compound  symmetry  system  theory  theoretical bandgap energy [eV]  measured
rhombohedral CaMgO4  R-3, #148  P-1 chemical order, 50% hetero-pairs  TM  3.5  -
C7H9NO2S  P1  at 2 GPa  r²SCAN+rVV10  4.2  -
orthorhombic CO2  Cmce, #64  -  PBE0  9.2  -
tetragonal ordered CsBaP0.5As0.5  P4mm, #99  -  HSE  1.7  -
rhombohedral ScInS2  R3m, #160  -  HSE  0.9  -
wurtzite AlAs  P63mc  +1% uniaxial strain along [0001]  PBE0@PBE  2.9  unstrained AlAs (F-43m): band gap = 2.16 eV (298 K)
orthorhombic ordered Ba0.5Ca0.5TiO3  Pmm2, #25  (100) plane strained biaxially by +2.4%, remaining dimensions unchanged  GGA-PBEsol  2.4  -
In3GaN4  I-42m  -  r²SCAN  0.3  -
hexagonal Sc6CuTeSe  P-6, #174  -  r²SCAN  0.0  -
tetragonal Mg2CuGaSe4  I-4, #82  at p = 6 GPa  r²SCAN  1.9  -
trigonal ZrVN2  P3m1, #156  -  LAK  0.0  -
monoclinic C2H6Cd  P21/c, #14  at p = 2 GPa  r²SCAN+D3(BJ)  4.2  -